Relaxed structures from a DFT study of these cases:
- dichlorobis(cyclopentadienyl)hafnium adsorbed on bare Co(0001)
- the reaction HfCp2Cl2 → Hf(C5H5)2Cl* + Cl* (HfCp2Cl2 = dichlorobis(cyclopentadienyl)hafnium) on bare Co(0001)
- the reaction HfCp2Cl2 → C10H9Cl2Hf* + H* (by C-H scission; HfCp2Cl2 = dichlorobis(cyclopentadienyl)hafnium) on bare Co(0001)

They can include metastable forms and reference structures, such as a clean host or a free molecule. Learned potentials proposed many of the starting structures, and made any amorphous part.

A slab (C10Cl2Co64H10Hf, net moment 115 μB), relaxed in r2SCAN+rVV10 with the first 32 atoms held:
87
Lattice="9.8533 0 0 -4.9267 8.5332 0 0 0 27.5" pbc="T T F"
Co 0 1.422 6
Co 2.463 1.422 6
Co 4.927 1.422 6
Co 7.39 1.422 6
Co -1.232 3.556 6
Co 1.232 3.556 6
Co 3.695 3.556 6
Co 6.158 3.556 6
Co -2.463 5.689 6
Co 0 5.689 6
Co 2.463 5.689 6
Co 4.927 5.689 6
Co -3.695 7.822 6
Co -1.232 7.822 6
Co 1.232 7.822 6
Co 3.695 7.822 6
Co 1.232 0.711 8.001
Co 3.695 0.711 8.001
Co 6.158 0.711 8.001
Co 8.622 0.711 8.001
Co 0 2.844 8.001
Co 2.463 2.844 8.001
Co 4.927 2.844 8.001
Co 7.39 2.844 8.001
Co -1.232 4.978 8.001
Co 1.232 4.978 8.001
Co 3.695 4.978 8.001
Co 6.158 4.978 8.001
Co -2.463 7.111 8.001
Co 0 7.111 8.001
Co 2.463 7.111 8.001
Co 4.927 7.111 8.001
Co 0.007 1.419 10.047
Co 1.233 3.553 10.04
Co -0.013 5.689 10.038
Co 2.456 5.689 10.041
Co 1.226 7.832 10.048
Co 3.69 7.823 10.033
Co 2.459 1.419 10.111
Co 4.913 1.429 10.096
Co 7.375 1.435 10.066
Co 3.709 3.545 10.072
Co -1.251 3.553 10.057
Co 6.156 3.556 10.117
Co -2.478 5.698 10.069
Co 4.931 5.684 10.051
Co -3.699 7.834 10.08
Co -1.237 7.837 10.078
Co 8.627 0.712 11.944
Co -0.004 2.844 11.946
Co 3.675 4.997 11.949
Co 0.017 7.094 11.949
Co 6.149 0.686 11.995
Co 2.46 2.889 11.984
Co -1.221 4.985 11.965
Co 1.22 4.981 11.954
Co 6.14 5.009 12.034
Co -2.455 7.108 12.001
Co 2.469 7.108 11.952
Co 4.897 7.101 11.957
Co 1.213 0.713 12.053
Co 3.695 0.715 12.109
Co 4.885 2.821 12.115
Co 7.419 2.824 12.052
Cl 6.164 3.531 14.049
Cl 2.486 0.091 14.094
H 7.018 0.171 14.107
H 1.594 3.388 14.141
H 3.723 4.932 14.632
H -0.044 7.198 14.69
Hf 4.319 1.805 14.927
C 6.369 0.286 14.971
C 2.258 3.307 14.997
C 3.365 4.132 15.267
C 0.338 8.01 15.294
C 6.538 1.236 16.011
H 7.31 1.987 16.058
C 2.126 2.383 16.065
H 1.365 1.624 16.151
C 3.943 3.708 16.487
C -0.201 8.469 16.519
C 5.542 1.004 16.975
C 3.147 2.647 16.994
H 4.812 4.141 16.96
H -1.062 8.058 17.026
H 5.427 1.549 17.897
H 3.293 2.126 17.926

A slab (C10Cl2Co64H10Hf, net moment 114.4 μB), relaxed in r2SCAN+rVV10 with the first 32 atoms held:
87
Lattice="9.8533 0 0 -4.9267 8.5332 0 0 0 27.5" pbc="T T F"
Co 0 1.422 6
Co 2.463 1.422 6
Co 4.927 1.422 6
Co 7.39 1.422 6
Co -1.232 3.556 6
Co 1.232 3.556 6
Co 3.695 3.556 6
Co 6.158 3.556 6
Co -2.463 5.689 6
Co 0 5.689 6
Co 2.463 5.689 6
Co 4.927 5.689 6
Co -3.695 7.822 6
Co -1.232 7.822 6
Co 1.232 7.822 6
Co 3.695 7.822 6
Co 1.232 0.711 8.001
Co 3.695 0.711 8.001
Co 6.158 0.711 8.001
Co 8.622 0.711 8.001
Co 0 2.844 8.001
Co 2.463 2.844 8.001
Co 4.927 2.844 8.001
Co 7.39 2.844 8.001
Co -1.232 4.978 8.001
Co 1.232 4.978 8.001
Co 3.695 4.978 8.001
Co 6.158 4.978 8.001
Co -2.463 7.111 8.001
Co 0 7.111 8.001
Co 2.463 7.111 8.001
Co 4.927 7.111 8.001
Co 2.473 1.42 10.035
Co 1.221 3.548 10.035
Co -2.477 5.677 10.048
Co -0.008 5.69 10.025
Co 2.467 5.682 10.042
Co -3.709 7.817 10.048
Co -1.239 7.837 10.048
Co -0.007 1.439 10.071
Co 4.924 1.437 10.116
Co 7.365 1.403 10.08
Co -1.226 3.562 10.084
Co 3.725 3.558 10.085
Co 6.149 3.553 10.097
Co 4.91 5.702 10.09
Co 1.226 7.839 10.052
Co 3.705 7.83 10.059
Co 1.245 0.701 11.928
Co 2.441 2.868 11.917
Co 1.222 4.978 11.941
Co 0.006 7.068 11.926
Co 2.454 7.117 11.942
Co 3.667 0.692 12.023
Co 8.612 0.709 11.996
Co 7.404 2.833 11.993
Co -1.244 5.011 12.019
Co 3.668 4.974 12.027
Co 6.173 4.973 12.035
Co -2.442 7.101 11.953
Co 4.942 7.142 12.028
Co 6.131 0.673 12.076
Co -0.001 2.87 12.078
Co 4.935 2.828 12.167
H 3.577 0.739 13.789
C 4.576 1.276 13.883
Cl -1.071 2.116 14.067
Cl 5.066 5.747 14.062
Hf 7.306 4.25 14.339
C 4.529 2.633 14.358
H 3.628 3.234 14.364
H 0.986 8.107 14.543
C 5.656 0.622 14.61
H 0.215 5.742 14.602
H -1.986 7.262 14.909
C 5.582 2.81 15.33
C -0.614 5.538 15.264
C -1.774 6.339 15.428
C 6.21 1.53 15.489
C -0.738 4.417 16.113
H 7.017 1.313 16.177
H 5.446 3.501 16.158
H -0.017 3.619 16.206
C -2.607 5.704 16.38
H 6.281 6.06 16.706
C -1.973 4.512 16.796
H 7.493 3.799 17.509

A slab (C10Cl2Co64H10Hf, net moment 114.9 μB), relaxed in r2SCAN+rVV10 with the first 32 atoms held:
87
Lattice="9.8533 0 0 -4.9267 8.5332 0 0 0 27.5" pbc="T T F"
Co 0 1.422 6
Co 2.463 1.422 6
Co 4.927 1.422 6
Co 7.39 1.422 6
Co -1.232 3.556 6
Co 1.232 3.556 6
Co 3.695 3.556 6
Co 6.158 3.556 6
Co -2.463 5.689 6
Co 0 5.689 6
Co 2.463 5.689 6
Co 4.927 5.689 6
Co -3.695 7.822 6
Co -1.232 7.822 6
Co 1.232 7.822 6
Co 3.695 7.822 6
Co 1.232 0.711 8.001
Co 3.695 0.711 8.001
Co 6.158 0.711 8.001
Co 8.622 0.711 8.001
Co 0 2.844 8.001
Co 2.463 2.844 8.001
Co 4.927 2.844 8.001
Co 7.39 2.844 8.001
Co -1.232 4.978 8.001
Co 1.232 4.978 8.001
Co 3.695 4.978 8.001
Co 6.158 4.978 8.001
Co -2.463 7.111 8.001
Co 0 7.111 8.001
Co 2.463 7.111 8.001
Co 4.927 7.111 8.001
Co -0.01 1.416 10.038
Co 2.466 1.417 10.047
Co -1.237 3.563 10.041
Co 1.225 3.554 10.04
Co 3.69 3.555 10.033
Co 6.156 3.567 10.047
Co 4.927 1.408 10.066
Co 7.374 1.411 10.057
Co -2.471 5.691 10.111
Co -0.006 5.71 10.072
Co 2.459 5.7 10.051
Co 4.932 5.684 10.081
Co -3.689 7.815 10.078
Co -1.236 7.811 10.095
Co 1.228 7.825 10.118
Co 3.692 7.81 10.069
Co 1.223 0.738 11.948
Co 7.385 2.843 11.947
Co 4.928 2.853 11.946
Co 1.237 4.954 11.948
Co 3.666 0.718 11.996
Co 8.63 0.72 11.964
Co -0.005 2.836 11.954
Co 2.461 2.853 11.952
Co -1.197 4.955 11.987
Co 3.67 4.959 11.956
Co 2.479 7.083 12.033
Co 4.927 7.121 12.003
Co 6.152 0.75 12.055
Co 6.148 4.963 12.054
Co -2.461 7.11 12.108
Co -0.044 7.09 12.112
Cl 1.225 7.834 14.046
H 3.671 1.728 14.103
H -1.19 3.948 14.135
Cl -3.606 6.375 14.093
H 1.212 5.019 14.631
H 1.298 0.636 14.684
Hf -1.197 7.102 14.92
C 3.446 1.107 14.966
C -0.93 4.566 14.991
C 2.191 0.558 15.289
C 0.338 5.11 15.264
C 4.353 0.774 16.005
H 5.391 1.064 16.051
H 7.018 4.633 16.142
C -1.798 4.914 16.058
C 0.258 5.822 16.484
C -2.609 8.393 16.513
C 3.652 0.028 16.968
C -1.06 5.665 16.988
H 1.066 6.361 16.957
H -3.395 7.852 17.018
H -1.44 6.053 17.919
H -0.86 8.186 17.889

A slab (C10Cl2Co64H10Hf, net moment 114.6 μB), relaxed in r2SCAN+rVV10 with the first 32 atoms held:
87
Lattice="9.8533 0 0 -4.9267 8.5332 0 0 0 27.5" pbc="T T F"
Co 0 1.422 6
Co 2.463 1.422 6
Co 4.927 1.422 6
Co 7.39 1.422 6
Co -1.232 3.556 6
Co 1.232 3.556 6
Co 3.695 3.556 6
Co 6.158 3.556 6
Co -2.463 5.689 6
Co 0 5.689 6
Co 2.463 5.689 6
Co 4.927 5.689 6
Co -3.695 7.822 6
Co -1.232 7.822 6
Co 1.232 7.822 6
Co 3.695 7.822 6
Co 1.232 0.711 8.001
Co 3.695 0.711 8.001
Co 6.158 0.711 8.001
Co 8.622 0.711 8.001
Co 0 2.844 8.001
Co 2.463 2.844 8.001
Co 4.927 2.844 8.001
Co 7.39 2.844 8.001
Co -1.232 4.978 8.001
Co 1.232 4.978 8.001
Co 3.695 4.978 8.001
Co 6.158 4.978 8.001
Co -2.463 7.111 8.001
Co 0 7.111 8.001
Co 2.463 7.111 8.001
Co 4.927 7.111 8.001
Co -0.005 1.425 10.06
Co 2.461 1.424 10.052
Co 4.922 1.424 10.052
Co 7.385 1.425 10.06
Co -1.236 3.559 10.061
Co 1.224 3.555 10.053
Co 3.689 3.574 10.078
Co 6.158 3.559 10.055
Co -2.47 5.694 10.058
Co -0.004 5.695 10.05
Co 2.474 5.683 10.088
Co 4.908 5.682 10.098
Co -3.7 7.822 10.059
Co -1.236 7.826 10.065
Co 1.229 7.822 10.058
Co 3.691 7.828 10.06
Co 1.23 0.719 11.984
Co 3.692 0.716 11.982
Co 6.153 0.715 11.983
Co 8.618 0.721 11.984
Co -0.005 2.843 11.983
Co 2.454 2.84 11.972
Co 4.928 2.839 11.963
Co 7.392 2.845 11.984
Co -1.234 4.979 11.981
Co 1.214 4.976 11.964
Co 6.175 4.977 11.982
Co -2.461 7.119 11.991
Co -0.006 7.113 11.985
Co 2.451 7.127 11.98
Co 4.934 7.133 11.981
Co 3.689 4.981 12.125
H 0.908 5.281 14.427
H 5.287 2.871 14.536
Cl 3.897 5.459 14.525
H 2.97 1.516 14.643
H 0.556 2.728 15.16
C 4.771 2.567 15.438
C 0.909 4.906 15.443
C 3.541 1.868 15.494
C 0.733 3.56 15.829
Hf 3.066 4.118 16.437
C 1.116 5.683 16.604
H 1.327 6.741 16.629
C 5.191 2.834 16.754
C 3.221 1.671 16.861
H 6.066 3.397 17.04
H 2.362 1.137 17.233
C 0.807 3.509 17.249
C 4.229 2.282 17.64
C 1.035 4.82 17.721
H 0.679 2.632 17.862
Cl 4.089 5.518 18.09
H 4.259 2.335 18.718
H 1.172 5.107 18.752

A slab (C10Cl2Co64H10Hf, net moment 114.4 μB), relaxed in r2SCAN+rVV10 with the first 32 atoms held:
87
Lattice="9.8533 0 0 -4.9267 8.5332 0 0 0 27.5" pbc="T T F"
Co 0 1.422 6
Co 2.463 1.422 6
Co 4.927 1.422 6
Co 7.39 1.422 6
Co -1.232 3.556 6
Co 1.232 3.556 6
Co 3.695 3.556 6
Co 6.158 3.556 6
Co -2.463 5.689 6
Co 0 5.689 6
Co 2.463 5.689 6
Co 4.927 5.689 6
Co -3.695 7.822 6
Co -1.232 7.822 6
Co 1.232 7.822 6
Co 3.695 7.822 6
Co 1.232 0.711 8.001
Co 3.695 0.711 8.001
Co 6.158 0.711 8.001
Co 8.622 0.711 8.001
Co 0 2.844 8.001
Co 2.463 2.844 8.001
Co 4.927 2.844 8.001
Co 7.39 2.844 8.001
Co -1.232 4.978 8.001
Co 1.232 4.978 8.001
Co 3.695 4.978 8.001
Co 6.158 4.978 8.001
Co -2.463 7.111 8.001
Co 0 7.111 8.001
Co 2.463 7.111 8.001
Co 4.927 7.111 8.001
Co 2.457 1.417 10.035
Co 7.392 1.433 10.044
Co -2.462 5.68 10.039
Co -3.703 7.831 10.035
Co -1.231 7.822 10.027
Co 1.243 7.821 10.037
Co 3.682 7.824 10.04
Co 0.008 1.445 10.072
Co 4.912 1.444 10.071
Co 6.148 3.541 10.086
Co -1.242 3.558 10.094
Co 1.207 3.59 10.077
Co 3.711 3.574 10.093
Co 0.004 5.673 10.092
Co 2.46 5.674 10.126
Co 4.902 5.681 10.065
Co 6.153 0.708 11.936
Co 8.635 0.704 11.933
Co 2.441 2.82 11.938
Co 6.135 4.996 11.941
Co -2.467 7.1 11.934
Co -0.025 7.124 11.926
Co 4.959 7.126 11.922
Co 1.244 0.722 12.013
Co 3.676 0.696 11.952
Co 7.378 2.817 12.007
Co -1.255 5.015 12.039
Co 2.471 7.146 12.016
Co 0.048 2.838 12.088
Co 4.926 2.828 12.118
Co 1.249 4.992 12.125
Co 3.691 4.975 12.159
H 2.568 7.289 13.74
Cl -1.325 3.564 13.913
C 2.499 6.151 13.878
H 0.883 0.092 14.156
H 0.299 6.004 14.334
Hf 2.858 2.624 14.355
Cl 5.308 2.51 14.5
C 1.299 5.624 14.49
H 4.643 5.8 14.477
C 3.604 5.509 14.555
H -1.468 8.081 14.691
C 1.498 0.585 14.905
C 2.846 0.27 15.214
C 1.657 4.729 15.503
C 3.08 4.675 15.573
C 1.067 1.593 15.793
H 0.089 2.05 15.792
H 0.96 4.285 16.196
C 3.229 1.056 16.326
H 3.666 4.253 16.38
C 2.138 1.874 16.68
H 4.202 1.058 16.79
H 2.124 2.594 17.484

A slab (C10Cl2Co64H10Hf, net moment 114.9 μB), relaxed in r2SCAN+rVV10 with the first 32 atoms held:
87
Lattice="9.8533 0 0 -4.9267 8.5332 0 0 0 27.5" pbc="T T F"
Co 0 1.422 6
Co 2.463 1.422 6
Co 4.927 1.422 6
Co 7.39 1.422 6
Co -1.232 3.556 6
Co 1.232 3.556 6
Co 3.695 3.556 6
Co 6.158 3.556 6
Co -2.463 5.689 6
Co 0 5.689 6
Co 2.463 5.689 6
Co 4.927 5.689 6
Co -3.695 7.822 6
Co -1.232 7.822 6
Co 1.232 7.822 6
Co 3.695 7.822 6
Co 1.232 0.711 8.001
Co 3.695 0.711 8.001
Co 6.158 0.711 8.001
Co 8.622 0.711 8.001
Co 0 2.844 8.001
Co 2.463 2.844 8.001
Co 4.927 2.844 8.001
Co 7.39 2.844 8.001
Co -1.232 4.978 8.001
Co 1.232 4.978 8.001
Co 3.695 4.978 8.001
Co 6.158 4.978 8.001
Co -2.463 7.111 8.001
Co 0 7.111 8.001
Co 2.463 7.111 8.001
Co 4.927 7.111 8.001
Co -1.242 3.551 10.038
Co 1.233 3.551 10.046
Co -2.469 5.697 10.041
Co -0.007 5.688 10.041
Co 2.458 5.689 10.033
Co 4.924 5.701 10.047
Co 0.005 1.416 10.078
Co 2.46 1.413 10.095
Co 4.924 1.426 10.118
Co 7.387 1.41 10.07
Co 3.695 3.542 10.066
Co 6.143 3.545 10.057
Co -3.703 7.825 10.11
Co -1.239 7.844 10.073
Co 1.227 7.834 10.051
Co 3.7 7.818 10.081
Co -0.01 2.873 11.947
Co 3.697 4.987 11.946
Co 6.154 4.977 11.948
Co 0.003 7.088 11.949
Co 6.175 0.683 12.034
Co 8.623 0.722 12.005
Co 2.434 2.854 11.996
Co 7.399 2.854 11.965
Co -1.237 4.971 11.956
Co 1.228 4.987 11.95
Co -2.43 7.09 11.987
Co 2.438 7.093 11.956
Co 1.236 0.712 12.106
Co 3.652 0.692 12.111
Co 4.921 2.883 12.054
Co 4.916 7.098 12.052
Cl 4.919 1.432 14.046
H 2.391 3.875 14.081
Cl -4.845 8.521 14.09
H -2.475 6.094 14.156
H -0.053 7.137 14.618
H 0.041 2.758 14.715
Hf 2.494 0.716 14.918
C 2.19 3.254 14.95
C -2.196 6.712 15.005
C 0.947 2.694 15.303
C -0.918 7.243 15.26
C 3.12 2.939 15.973
H 4.155 3.242 15.996
C -3.046 7.079 16.08
H 5.766 6.814 16.179
C 1.106 2.007 16.529
C -0.975 7.964 16.476
H -0.155 8.494 16.936
C 2.448 2.191 16.955
C -2.288 7.825 16.997
H 0.336 1.463 17.055
H 2.885 1.827 17.87
H -2.652 8.226 17.929

A slab (C10Cl2Co64H10Hf, net moment 113.9 μB), relaxed in r2SCAN+rVV10 with the first 32 atoms held:
87
Lattice="9.8533 0 0 -4.9267 8.5332 0 0 0 27.5" pbc="T T F"
Co 0 1.422 6
Co 2.463 1.422 6
Co 4.927 1.422 6
Co 7.39 1.422 6
Co -1.232 3.556 6
Co 1.232 3.556 6
Co 3.695 3.556 6
Co 6.158 3.556 6
Co -2.463 5.689 6
Co 0 5.689 6
Co 2.463 5.689 6
Co 4.927 5.689 6
Co -3.695 7.822 6
Co -1.232 7.822 6
Co 1.232 7.822 6
Co 3.695 7.822 6
Co 1.232 0.711 8.001
Co 3.695 0.711 8.001
Co 6.158 0.711 8.001
Co 8.622 0.711 8.001
Co 0 2.844 8.001
Co 2.463 2.844 8.001
Co 4.927 2.844 8.001
Co 7.39 2.844 8.001
Co -1.232 4.978 8.001
Co 1.232 4.978 8.001
Co 3.695 4.978 8.001
Co 6.158 4.978 8.001
Co -2.463 7.111 8.001
Co 0 7.111 8.001
Co 2.463 7.111 8.001
Co 4.927 7.111 8.001
Co 4.935 1.441 10.015
Co -2.471 5.699 10.035
Co 4.904 5.68 10.03
Co -3.682 7.832 10.033
Co -1.232 7.8 10.022
Co 3.677 7.833 10.044
Co -0.011 1.419 10.079
Co 7.384 1.427 10.088
Co 2.455 1.475 10.077
Co 1.23 3.549 10.106
Co -1.232 3.554 10.071
Co 3.66 3.569 10.13
Co 6.157 3.553 10.053
Co 0.022 5.675 10.053
Co 2.457 5.669 10.115
Co 1.235 7.823 10.063
Co 3.712 0.674 11.897
Co -1.247 5.015 11.933
Co 6.178 4.983 11.932
Co 4.943 7.145 11.901
Co 1.255 0.704 11.979
Co 6.106 0.701 11.986
Co 8.608 0.706 12.02
Co -0.025 2.837 12.035
Co 4.917 2.83 11.976
Co 7.381 2.866 12.027
Co -2.45 7.131 11.993
Co -0.01 7.12 11.969
Co 2.467 7.107 12.005
Co 1.185 4.995 12.081
Co 3.8 5.039 12.098
Co 2.456 2.832 12.275
Cl 8.511 2.086 13.926
C 1.731 5.621 14.004
C 3.187 5.794 14.018
C 1.46 4.204 14.056
C 3.798 4.507 14.109
C 2.741 3.468 14.232
Hf 3.295 1.075 14.257
H -4.612 8.469 14.336
H 1.057 6.367 14.411
H 3.667 6.706 14.352
H 0.54 3.815 14.47
H 4.794 4.345 14.504
H -2.677 6.604 14.52
C -3.762 8.495 15.004
C -2.739 7.515 15.102
Cl 5.435 1.577 15.186
H 2.773 2.974 15.236
C 1.428 0.967 15.963
H 0.818 1.841 16.134
C -1.841 7.928 16.114
H -0.94 7.415 16.415
C 2.617 0.618 16.647
H 3.102 1.195 17.42

A slab (C10Cl2Co64H10Hf, net moment 115.2 μB), relaxed in r2SCAN+rVV10 with the first 32 atoms held:
87
Lattice="9.8533 0 0 -4.9267 8.5332 0 0 0 27.5" pbc="T T F"
Co 0 1.422 6
Co 2.463 1.422 6
Co 4.927 1.422 6
Co 7.39 1.422 6
Co -1.232 3.556 6
Co 1.232 3.556 6
Co 3.695 3.556 6
Co 6.158 3.556 6
Co -2.463 5.689 6
Co 0 5.689 6
Co 2.463 5.689 6
Co 4.927 5.689 6
Co -3.695 7.822 6
Co -1.232 7.822 6
Co 1.232 7.822 6
Co 3.695 7.822 6
Co 1.232 0.711 8.001
Co 3.695 0.711 8.001
Co 6.158 0.711 8.001
Co 8.622 0.711 8.001
Co 0 2.844 8.001
Co 2.463 2.844 8.001
Co 4.927 2.844 8.001
Co 7.39 2.844 8.001
Co -1.232 4.978 8.001
Co 1.232 4.978 8.001
Co 3.695 4.978 8.001
Co 6.158 4.978 8.001
Co -2.463 7.111 8.001
Co 0 7.111 8.001
Co 2.463 7.111 8.001
Co 4.927 7.111 8.001
Co -0.003 1.423 10.03
Co 7.375 1.422 10.042
Co -1.226 3.562 10.039
Co 6.154 3.566 10.042
Co 2.471 1.438 10.081
Co 4.92 1.402 10.064
Co 1.243 3.544 10.078
Co 3.675 3.547 10.068
Co -2.465 5.681 10.082
Co 0.009 5.702 10.075
Co 2.459 5.699 10.056
Co 4.927 5.679 10.08
Co -3.692 7.816 10.057
Co -1.236 7.817 10.085
Co 1.227 7.823 10.097
Co 3.69 7.81 10.055
Co 1.203 0.732 11.924
Co 8.629 0.725 11.938
Co 4.96 2.853 11.93
Co 6.167 0.754 12.009
Co -0.016 2.85 11.966
Co 7.396 2.859 11.952
Co 1.241 4.935 11.997
Co -1.184 4.973 11.976
Co 3.673 4.964 11.983
Co 6.154 4.972 12.036
Co -2.456 7.085 12.037
Co 2.48 7.102 12.004
Co 4.917 7.119 12
Co 3.652 0.723 12.052
Co -0.034 7.102 12.093
Co 2.507 2.806 12.206
H 2.464 4.321 13.066
C 2.981 1.458 13.866
Cl -3.741 6.555 13.994
Cl 1.221 8.028 14.011
H 0.896 0.736 14.324
H 5.041 2.005 14.546
C 1.895 0.964 14.682
Hf -1.328 7.681 14.714
C 4.058 1.638 14.806
H -1.777 4.516 14.787
H 0.773 5.268 14.871
C -1.358 5.247 15.466
C -0.013 5.644 15.51
C 2.306 0.816 16.018
C 3.668 1.226 16.092
C -2.07 6.001 16.44
C 0.117 6.652 16.502
H -3.125 5.924 16.653
H 1.693 0.479 16.841
H 1.03 7.163 16.77
H 4.28 1.253 16.982
C -1.15 6.843 17.096
H -1.378 7.529 17.896

A slab (C10Cl2Co64H10Hf, net moment 113.7 μB), relaxed in r2SCAN+rVV10 with the first 32 atoms held:
87
Lattice="9.8533 0 0 -4.9267 8.5332 0 0 0 27.5" pbc="T T F"
Co 0 1.422 6
Co 2.463 1.422 6
Co 4.927 1.422 6
Co 7.39 1.422 6
Co -1.232 3.556 6
Co 1.232 3.556 6
Co 3.695 3.556 6
Co 6.158 3.556 6
Co -2.463 5.689 6
Co 0 5.689 6
Co 2.463 5.689 6
Co 4.927 5.689 6
Co -3.695 7.822 6
Co -1.232 7.822 6
Co 1.232 7.822 6
Co 3.695 7.822 6
Co 1.232 0.711 8.001
Co 3.695 0.711 8.001
Co 6.158 0.711 8.001
Co 8.622 0.711 8.001
Co 0 2.844 8.001
Co 2.463 2.844 8.001
Co 4.927 2.844 8.001
Co 7.39 2.844 8.001
Co -1.232 4.978 8.001
Co 1.232 4.978 8.001
Co 3.695 4.978 8.001
Co 6.158 4.978 8.001
Co -2.463 7.111 8.001
Co 0 7.111 8.001
Co 2.463 7.111 8.001
Co 4.927 7.111 8.001
Co -0.015 1.445 10.046
Co 6.141 3.552 10.048
Co -2.465 5.697 10.031
Co 0.012 5.683 10.046
Co 4.903 5.682 10.046
Co -3.699 7.805 10.01
Co -1.25 7.841 10.05
Co 4.929 1.43 10.08
Co 7.387 1.417 10.068
Co 2.477 1.466 10.083
Co -1.229 3.56 10.056
Co 1.232 3.563 10.129
Co 3.677 3.56 10.113
Co 2.461 5.666 10.111
Co 1.234 7.826 10.051
Co 3.689 7.833 10.064
Co 1.235 0.662 11.886
Co 7.38 2.866 11.945
Co -1.261 4.994 11.942
Co 6.186 4.988 11.931
Co -0.035 7.119 11.918
Co 4.94 7.126 11.949
Co 3.683 0.696 12.049
Co 6.172 0.697 11.986
Co 8.627 0.718 12.028
Co -0.036 2.82 12.044
Co -2.475 7.133 12.005
Co 2.452 7.114 11.998
Co 4.939 2.867 12.053
Co 1.151 5.039 12.105
Co 3.773 5.015 12.069
Co 2.428 2.88 12.154
C 3.325 5.679 14
C 1.866 5.815 14.011
Cl 4.74 1.302 14.096
C 3.634 4.279 14.051
C 1.297 4.509 14.11
Hf 2.031 0.964 14.228
C 2.379 3.492 14.179
Cl -0.404 1.831 14.323
H 1.362 6.716 14.347
H 4.575 3.917 14.443
H 3.986 6.454 14.366
H 0.313 4.327 14.516
H -3.493 6.331 14.61
H -1.007 7.131 15.148
H 2.357 2.924 15.155
C -3.228 7.166 15.243
C -1.907 7.585 15.534
C -4.115 8.027 15.924
H 4.661 7.994 15.889
C 2.946 0.155 16.419
C 1.58 0.436 16.652
H 3.786 0.695 16.828
H 1.186 1.227 17.274
